Simulation summary

Task: estimate the DFT-PBEsol result for Hf3SiO8 (Pmm2).
Answer: electron effective mass m* 0.52 m0